Calculated properties

* GaInAlBAs4 (Pm, No. 6), at 3 GPa: PET-OMat-S (machine-learned potential) lowest zone-centre optic mode frequency (negative when imaginary) 51.49 cm-1
* MgCdSTe (Pmm2, No. 25), biaxial ε_∥ = -0.75%, (100) plane: PBEsol lowest zone-centre optic mode frequency (negative when imaginary) 49.47 cm-1
* Al3CuTi2 (Cmmm, No. 65): PET-OMat-S (machine-learned potential) lowest zone-centre optic mode frequency (negative when imaginary) 133.4 cm-1
* GaInLi2O4 (I-4, No. 82), at 12 GPa: PBEsol lowest zone-centre optic mode frequency (negative when imaginary) 135.6 cm-1
* ScSbSe3 (P21/m, No. 11), -1% uniaxial strain parallel to [100]: rVV10 lowest zone-centre optic mode frequency (negative when imaginary) 48.62 cm-1
* Ga2Ni2Sc (I4/mmm, No. 139): PBEsol lowest zone-centre optic mode frequency (negative when imaginary) 121.2 cm-1
* Co5Al4Ge (P4/mmm), +1% uniaxial strain along [001]: r2SCAN lowest zone-centre optic mode frequency (negative when imaginary) 92.24 cm-1
* Mg2Al3InO8 (Cm), on the lattice of Mg2Al3GaO8: r2SCAN lowest zone-centre optic mode frequency (negative when imaginary) 59.44 cm-1, mean clamped-ion dielectric constant 3.320, direction-averaged n(0) 1.822
* Pb3ZrHf2 (Cmmm, No. 65): PBEsol lowest zone-centre optic mode frequency (negative when imaginary) 48.60 cm-1
* LuCsS2 (R-3m, No. 166): SevenNet-0+D3(BJ) (machine-learned potential) lowest zone-centre optic mode frequency (negative when imaginary) 54.85 cm-1
* MgBe4SSe4 (I-4m2): r2SCAN lowest zone-centre optic mode frequency (negative when imaginary) 65.05 cm-1
* ZnMgSi2P4 (I-4, No. 82): r2SCAN lowest zone-centre optic mode frequency (negative when imaginary) 113.9 cm-1, average κ_L at 300 K 19.25 W m⁻¹ K⁻¹, κ_L perpendicular to c at 300 K 19.04 W m⁻¹ K⁻¹, phonon thermal conductivity along the c-axis at 300 K 19.67 W m⁻¹ K⁻¹, Tr(κ_L)/3 at 300 K with zero isotopic mass variance 19.85 W m⁻¹ K⁻¹
* BeMg3SeTe3 (Cm): PET-OMAD-S (machine-learned potential) lowest zone-centre optic mode frequency (negative when imaginary) 34.42 cm-1
* Mn3CrHf2 (R-3m, No. 166), +0.75% uniaxial strain parallel to [1-100]: r2SCAN (remark: doubtful) lowest zone-centre optic mode frequency (negative when imaginary) 136.7 cm-1
* Sr2CoO2Cl2 (I4/mmm): SevenNet-l3i5 (machine-learned potential) lowest zone-centre optic mode frequency (negative when imaginary) 75.07 cm-1
* MgScSe2 (P4/mmm): PET-OMat-S (machine-learned potential) lowest zone-centre optic mode frequency (negative when imaginary) 73.05 cm-1